r²SCAN with HSE06 band edges run on orthorhombic barium fluoride, O replacing F (OF), 4c site (0.36, 0.25, 0.43), most favorable growth conditions for this defect finished: formation energy with Fermi level at valence band top (charge +2) = -1.88 eV
r2SCAN run on Zr₃RhPt₂Zn₃ in P-62m, no. 189 finished: field gradient Vzz (Pt) = 35.3 ×10²¹ V/m², field gradient's asymmetry (Pt) = 0.00
r2SCAN run on Sr4IrGa in C2/c, 193Ir Mössbauer spectrum finished: quadrupole splitting (Ir) = -4.08 mm/s, field gradient Vzz (Ir) = -26.3 ×10²¹ V/m², field gradient's asymmetry (Ir) = 0.17
r²SCAN with HSE06 band edges run on Ba₂LaNbO₆ in C2/m, no. 12, Ba antisite on the La site (BaLa), defect formation energy minimized over growth conditions finished: formation energy with Fermi level in mid gap = 0.11 eV
r2SCAN run on Ba₄GeO in C2/c, no. 15 finished: nearest neighbours (Ba–O) = 2.50 Å, nearest neighbours (Ba–Ge) = 3.31 Å
r²SCAN with HSE06 band edges run on trigonal potassium fluorogermanate, H interstitial defect (Hᵢ), defect formation energy minimized over growth conditions finished: formation energy with Fermi level in mid gap = 0.85 eV
r2SCAN run on Ca2CuZn4Si3 in P-4m2 finished: elastic constant (C44) = 22.3 GPa
r²SCAN with HSE06 band edges run on ordered Ba₀.₇₅Sr₀.₂₅O in Cmmm, no. 65, Ba self-interstitial (Baᵢ), defect formation energy minimized over growth conditions (remark: further charges may be stable) finished: formation energy with Fermi level in mid gap = 0.74 eV
r²SCAN with HSE06 band edges run on orthorhombic bismuth orthovanadate, vanadium antisite on the Bi site, defect formation energy minimized over growth conditions (remark: further charges may be stable) finished: formation energy with Fermi level at valence band top (charge +2) = -2.34 eV, formation energy with Fermi level at valence band top (charge +1) = -0.66 eV, formation energy with Fermi level at valence band top (charge 0) = 1.73 eV, formation energy with Fermi level at valence band top (charge -1) = 4.60 eV, formation energy with Fermi level at valence band top (charge -2) = 8.80 eV
r²SCAN + spin-orbit coupling run on ScCoCuIn in F-43m, no. 216 finished: magnetic anisotropy constant = -0.060 MJ/m³, magnetic anisotropy energy = -0.024 meV per magnetic atom
r2SCAN run on Lu₃Au₃Sb₄ in I-43d, no. 220 finished: field gradient Vzz (Au) = 2.04 ×10²¹ V/m², field gradient's asymmetry (Au) = 0.00
PBE0 run on 1T-platinum(IV) sulfide (remark: it relaxed far from the starting structure) finished: formation energy = -0.46 eV per atom [observed: formation enthalpy -110.5 kJ/mol, or -0.3818 eV/atom (298 K)]
r²SCAN+rVV10 run on AuAlS₂ in Pccm, no. 49 finished: field gradient Vzz (Au) = -44.2 ×10²¹ V/m², field gradient's asymmetry (Au) = 0.36, quadrupole coupling size (Au) = 585 MHz, highest NQR line (Au) = 299 MHz
r2SCAN run on Sr2Rh3IrSn4 in P-4m2 finished: field gradient Vzz (Ir) = 7.17 ×10²¹ V/m², field gradient's asymmetry (Ir) = 0.00
r²SCAN+rVV10 run on Au₂Se in P4/nmm, no. 129 finished: field gradient Vzz (Au) = -27.1 ×10²¹ V/m², field gradient's asymmetry (Au) = 0.84, quadrupole coupling size (Au) = 359 MHz, highest NQR line (Au) = 199 MHz
r2SCAN run on V₆NiRu₅ in Imm2, no. 44 finished: net magnetic moment = 0.00 μB per atom
r²SCAN + spin-orbit coupling run on Pd₁₃Cu₃ in Amm2, no. 38 finished: magnetic anisotropy constant = 0.016 MJ/m³, magnetic anisotropy energy = 0.0017 meV per magnetic atom
GW (G₀W₀@r²SCAN) run on Ag₆MgF₈ in R-3, no. 148 finished: calculated least direct gap = 3.31 eV, calculated band gap with spin-orbit coupling = 3.10 eV, calculated least direct gap with spin-orbit coupling = 3.22 eV
r²SCAN + spin-orbit coupling run on K₂Mg₅Sn₃ in I4/mmm, no. 139 (remark: The undoped crystal's own electrons and holes change the coefficient by 10 μV/K or more up to 10²¹ per cm³ at 300 K, up to 10²¹ at 600 K and up to 10²¹ at 900 K, and the second set's often at heavier doping and lower temperature too. Those values, of which some even have their sign reversed, hang on the overlap, and on giving electrons and holes the same relaxation time. r2SCAN can close a real gap. HSE06 gives these bands no gap) finished: undoped Seebeck coefficient (c, 900 K) = -21 μV/K
HSE06 + spin-orbit coupling run on Ba3Sr3Sb2N2 in P63/mmc, holes finished: Seebeck coefficient at 600 K (doping 1e+21 per cm³) = 54 μV/K
r2SCAN run on Sr₃IrZn₃ in C2/m, no. 12 finished: field gradient Vzz (Ir) = -8.65 ×10²¹ V/m², field gradient's asymmetry (Ir) = 0.53, quadrupole coupling size (Ir) = 171 MHz, highest NQR line (Ir) = 89.2 MHz
r2SCAN run on LaAuGa3 in Cmcm, 197Au Mössbauer spectrum finished: quadrupole splitting (Au) = 0.29 mm/s, field gradient Vzz (Au) = 2.58 ×10²¹ V/m², field gradient's asymmetry (Au) = 0.66
r2SCAN run on Nb₁₂IrAl₃ in Pmmm, no. 47, 193Ir Mössbauer spectrum finished: quadrupole splitting (Ir) = 0.12 mm/s, field gradient Vzz (Ir) = 0.74 ×10²¹ V/m², field gradient's asymmetry (Ir) = 0.41
r2SCAN run on Sc₃RhC₄ in C2/m, no. 12 finished: lowest plasmon = 13.89 eV, width of hyperbolic range = 0.08 eV
HSE06 + spin-orbit coupling run on TlHgAsS₃ in Cmce, no. 64 finished: undoped conductivity over relaxation time (a, 900 K) = 1.8e-05 ×10¹⁸ per Ω m s, undoped conductivity over relaxation time (b, 900 K) = 1.3e-05 ×10¹⁸ per Ω m s, undoped conductivity over relaxation time (c, 900 K) = 4.1e-05 ×10¹⁸ per Ω m s
r2SCAN run on Na₂LiIrH₆ in P-3m1, no. 164 finished: field gradient Vzz (Ir) = 2.13 ×10²¹ V/m², field gradient's asymmetry (Ir) = 0.00, quadrupole coupling size (Ir) = 41.9 MHz, highest NQR line (Ir) = 21.0 MHz
r2SCAN run on NaOsO₄ in I4₁/a, no. 88 finished: field gradient Vzz (Os) = -9.67 ×10²¹ V/m², field gradient's asymmetry (Os) = 0.00
r²SCAN + spin-orbit coupling run on InV₃O₉ in C2/c, no. 15, mobile electrons finished: highest power factor over relaxation time (600 K) = 8.9 ×10¹⁰ W/(m K² s), highest power factor over relaxation time (900 K) = 9.2 ×10¹⁰ W/(m K² s)
r2SCAN run on La4Pt2Au5 in P2/m finished: field gradient Vzz (Pt) = 35.5 ×10²¹ V/m², field gradient's asymmetry (Pt) = 0.67
r²SCAN with HSE06 band edges run on delta-uranyl oxide, Cu interstitial defect (Cuᵢ), in equilibrium with the host's decomposition products (remark: further charges may be stable; The perfect crystal gains by a distortion that a defect or a carrier set off in another calculation, so it is probably unstable at 0 K, and these numbers are for the undistorted form) finished: formation energy with Fermi level in mid gap = -0.14 eV
r²SCAN+rVV10 run on MgZnSn2As4 in I-4 finished: rms displacement along one axis at 298 K (Mg) = 0.117 Å, rms displacement along one axis at 298 K (Zn) = 0.118 Å, rms displacement along one axis at 298 K (Sn) = 0.101 Å, rms displacement along one axis at 298 K (As) = 0.102 Å
r2SCAN run on LaScGe₂O₇ in C2, no. 5 finished: rms displacement along one axis at 298 K (La) = 0.080 Å, rms displacement along one axis at 298 K (Sc) = 0.071 Å, rms displacement along one axis at 298 K (Ge) = 0.067 Å, rms displacement along one axis at 298 K (O) = 0.094 Å